Calculated properties

Compound & Symmetry & System & Theory & Remark & Result \\
\hline
trigonal GaB$_2$NAs$_2$ & P3m1 & - & PET-OMAD-S (machine-learned potential) & - & formation energy -0.21 eV per atom \\
tetragonal AgTlI$_2$ & I4/mcm & at 3 gigapascals & optPBE-vdW & - & theoretical band gap 1.44 eV \\
orthorhombic ordered In$_{0.8}$Ga$_{0.2}$P$_{0.6}$As$_{0.4}$ & Imm2 & - & PBEsol & - & shear modulus (Hill average) 32.26 GPa; Young's modulus (Hill average) 82.91 GPa; Poisson's ratio (Hill average) 0.285; Vickers hardness (empirical estimate) 4.871 GPa; longitudinal speed of sound in a polycrystal 4.607 km/s \\
orthorhombic La$_2$Au$_4$ZnGaIn$_2$ & C222 & - & HSE06 & - & theoretical band gap 0.00 eV \\
rhombohedral ZnIn$_2$SiO$_6$ & R3 & - & PBEsol & - & mean electron effective mass 0.23 electron masses \\
rhombohedral BaRuF$_6$ & R$\bar{3}$m & - & optPBE-vdW & - & bulk modulus 55 GPa \\
tetragonal Y$_4$P$_3$Se & I4/mmm & - & SevenNet-0 (machine-learned potential) & - & shear modulus (Hill average) 44.51 GPa; Young's modulus (Hill average) 113.8 GPa; elastic constant C11 179.4 GPa; elastic constant C12 39.71 GPa; elastic constant C13 38.67 GPa; elastic constant C33 179.0 GPa \\
tetragonal TaAuAl & P4/nmm & - & rMS-RPBEl & doubtful: it includes the strain energy of another functional's geometry & formation energy -0.30 eV per atom \\
rhombohedral EuNi$_3$ & R$\bar{3}$m & - & r2SCAN & - & theoretical band gap 0.00 eV \\
K2Li4BiSb & Pmm2 & - & BLYP & - & formation energy -0.64 eV per atom \\
orthorhombic Li$_3$CoNi$_5$Ge$_3$ & Imm2 & - & PET-OMat-S (machine-learned potential) & - & bulk modulus 134 GPa \\
RhCu2Al2 & P3m1 & - & LDA & - & density of states within about 0.2 eV of the Fermi level 0.410 states/eV per atom \\
hexagonal TiNbGeC & P$\bar{6}$m2 & - & LDA & - & density of states within about 0.2 eV of the Fermi level 0.559 states/eV per atom \\
tetragonal ZnTl$_2$SiSe$_4$ & I$\bar{4}$2m & - & PBEsol & - & elastic Debye temperature 168.4 K \\
rhombohedral Li$_5$HF$_4$ & R$\bar{3}$m & biaxial ε$_∥$ = +2%, (0001) plane & r²SCAN+rVV10 & - & volume 8.2 Å³ per atom \\
tetragonal BaTeSe$_2$ & P4mm & - & LAK & - & formation energy -1.13 eV per atom \\